Within LDA, Co3Nb3Ge2Si (space group #189) (-1% isotropic strain within the (10-10) plane) is found to have a net magnetization of 0.00 μB/atom. intermetallic CrMn3Zn4 (space group #123) was studied in r2SCAN (remark: not the ground state), where its net magnetization equals 1.71 μB/atom.